Simulation summary

With transition-state theory on rev-vdW-DF2//r²SCAN+rVV10, we obtain for bis(ethylcyclopentadienyl)ruthenium adsorbed on a full inhibitor layer of butylamine (bound by BuNH2 → C4H11N*; 1.7 per nm²) on a-Si3N4 surface bearing 4.3 NH2 groups and 4.3 NH groups per nm² (simulation cell cross-section 1.16 nm²) (remark: not checked against measurements; one patch of a glass that a learned potential made; the reference layer relaxed to a lower form; the slab has a lower form; with estimated vibrations) an Arrhenius activation energy of molecular desorption at 250 °C of 0.85 eV, a log10 k_des (k_des in s⁻¹) for desorption of the intact molecule at 150 °C of 8.1, a log10 k_des (k_des in s⁻¹) for desorption of the intact molecule at 250 °C of 10.1 and a log10 k_des (k_des in s⁻¹) for desorption of the intact molecule at 350 °C of 11.4.

With transition-state theory on rev-vdW-DF2//r²SCAN+rVV10, we obtain for tetrakis(dimethylamido)zirconium adsorbed on clean Ru(0001) (simulation cell cross-section 1.01 nm²) (remark: this method missed its lab check on desorption; crowded by its periodic images) an Arrhenius activation energy of molecular desorption at 250 °C of 3.35 eV, a log10 k_des (k_des in s⁻¹) for desorption of the intact molecule at 150 °C of -16.1, a log10 k_des (k_des in s⁻¹) for desorption of the intact molecule at 250 °C of -8.4, a log10 k_des (k_des in s⁻¹) for desorption of the intact molecule at 350 °C of -3.3 and a log10 k_des (k_des in s⁻¹) for desorption of the intact molecule at 450 °C of 0.4.

Calculations on MoCl5 adsorbed on a full inhibitor layer of 3-hexyne (bound by hexyne + H* → C6H11*; 2.5 per nm²) on amorphous HfO2 with 6.7 OH/nm² (simulation cell cross-section 1.19 nm²) with transition-state theory on HSE06-D3(BJ)//r²SCAN+rVV10 (remark: not checked against measurements; one patch of a glass that a learned potential made; the adsorbed precursor is ionized, so this holds only at about one per cell; with estimated vibrations) yield an Arrhenius activation energy of molecular desorption at 400 °C of 1.26 eV, a log10 k_des (k_des in s⁻¹) for desorption of the intact molecule at 250 °C of 4.3, a log10 k_des (k_des in s⁻¹) for desorption of the intact molecule at 400 °C of 7.1 and a log10 k_des (k_des in s⁻¹) for desorption of the intact molecule at 550 °C of 8.8.

Calculations on MoCl5 adsorbed on a full inhibitor layer of pentanenitrile (bound by BuCN → C5H8N* + ½ H2; 2.7 per nm²), less one molecule per cell, on clean W(110) (simulation cell cross-section 1.48 nm²) with transition-state theory on rev-vdW-DF2//r²SCAN+rVV10 (remark: not checked against measurements; its electronic state is in doubt; with estimated vibrations) yield an Arrhenius activation energy of molecular desorption at 400 °C of 4.28 eV, a log10 k_des (k_des in s⁻¹) for desorption of the intact molecule at 250 °C of -22.6, a log10 k_des (k_des in s⁻¹) for desorption of the intact molecule at 400 °C of -13.4 and a log10 k_des (k_des in s⁻¹) for desorption of the intact molecule at 550 °C of -7.5.